surface-bound COOH on silicon-terminated NbSi2(10-12) | rev-vdW-DF2 | shortest O–Si bond length between adsorbate and surface: 1.76 Å | shortest C–Nb bond length between adsorbate and surface: 2.25 Å | maximum O–C bond distance in the adsorbate: 1.33 Å | O–H bond length in the adsorbate: 0.98 Å
O2 adsorbed on the silicon-terminated (112) face of tetragonal MoSi2 already covered with 12.1 oxygen atoms per square nanometer, 1.24 nm² of surface per periodic cell | rev-vdW-DF2 (remark: the surface itself rearranges; it may split as it lands; the layer has a lower arrangement that the search missed; may include a further rebuilding of the surface) | shortest O–Si bond length between adsorbate and surface: 1.70 Å | d_O–O of the adsorbed species: 1.50 Å
CO2/NiSi(010) adsorption system, bare substrate, Pnma axes with b < a and b < c, coverage 0.89 × 10¹⁴ cm⁻², molecular state | rev-vdW-DF2 (remark: may include a relaxation of the slab itself; the thin slab distorts; the surface is metastable, as it has a lower form) | shortest bond from adsorbate O to surface Si: 1.70 Å
adsorbed O2 on a bare β-Si3N4 (0001) surface, coverage 0.67 × 10¹⁴ cm⁻², molecular state | r²SCAN+rVV10 (remark: the surface is metastable, as it has a lower form; at best metastable, as a reacted form is lower in r2SCAN+rVV10) | shortest bond from adsorbate O to surface Si: 1.69 Å | shortest bond from adsorbate O to surface N: 1.39 Å | largest O-O bond length change upon adsorption: 0.286 Å
surface-bound CH3OH on silicon-terminated NiSi2(111) | rev-vdW-DF2 | shortest O–Si bond length between adsorbate and surface: 1.99 Å | maximum C–H bond distance in the adsorbate: 1.10 Å | C–O bond length in the adsorbate: 1.47 Å | O–H bond length in the adsorbate: 0.99 Å
SiH2OC(CH3)(CHC(CH3)(O)) adsorbed on Si-terminated CoSi2(111) | rev-vdW-DF2 | shortest O–Si bond length between adsorbate and surface: 1.73 Å | shortest C–Co bond length between adsorbate and surface: 2.28 Å | shortest C–Si bond length between adsorbate and surface: 1.94 Å | shortest Si–Co bond length between adsorbate and surface: 2.20 Å | shortest Si_ads–Si_surf distance: 2.54 Å | shortest H–Si bond length between adsorbate and surface: 1.65 Å
iPrOH adsorbed on bare Si(100), with buckled dimers (p(2×2)), coverage 0.85 × 10¹⁴ cm⁻², molecular state | r²SCAN+rVV10 | shortest bond from adsorbate O to surface Si: 1.86 Å | largest C-O bond length change upon adsorption: 0.071 Å | largest C-C bond length change upon adsorption: -0.015 Å
adsorbed H2O on a dried amorphous SiO2 surface having strained, exposed Si atoms and 1.4 free OH groups per nm², coverage 0.69 × 10¹⁴ cm⁻², molecular state | r²SCAN+rVV10 (remark: one small patch, and a learned potential made the glass; the surface is metastable, as it has a lower form; at best metastable, as a reacted form is lower in r2SCAN+rVV10) | shortest bond from adsorbate O to surface Si: 1.81 Å | shortest H-bond donated by the adsorbate (O–H···O, H···acceptor distance): 1.65 Å | largest O-H bond length change upon adsorption: 0.047 Å
atomic O adsorbed on 4H-SiC(0001), with one H on each top Si atom, 1.02 adsorbates per nm² | r²SCAN+rVV10 (remark: at best metastable, as a reacted form is lower in r2SCAN+rVV10; a bond of the surface opens) | shortest bond from adsorbate O to surface Si: 1.61 Å | shortest bond from adsorbate O to surface C: 1.48 Å
atomic O adsorbed on Ru/Si-terminated CsCl-type RuSi(110) precovered with 13.4 O per nm², 0.97 nm² of surface per periodic cell | rev-vdW-DF2 (remark: the surface itself rearranges; the layer rearranges into a lower form than its reference; may include a further rebuilding of the surface) | shortest O–Si bond length between adsorbate and surface: 1.69 Å
O atom adsorbed on the Si-terminated TaSi2(10-12) surface | rev-vdW-DF2 (remark: the surface itself rearranges) | shortest O–Si bond length between adsorbate and surface: 1.74 Å | shortest O–Ta bond length between adsorbate and surface: 2.10 Å
H2O adsorbed on Si-terminated t-WSi2(112) | rev-vdW-DF2 | shortest O–Si bond length between adsorbate and surface: 2.10 Å | O–H bond length in the adsorbate: 0.98 Å
SiI2OC(CH3)(CHC(CH3)(O)) adsorbed on Si-terminated IrSi(011) (axes b < a < c) | rev-vdW-DF2 | shortest O–Si bond length between adsorbate and surface: 1.71 Å | shortest C–Si bond length between adsorbate and surface: 1.98 Å | shortest Si–Ir bond length between adsorbate and surface: 2.29 Å | shortest I–Si bond length between adsorbate and surface: 2.69 Å | max. C-C bond length (adsorbate): 1.52 Å | maximum C–O bond distance in the adsorbate: 1.46 Å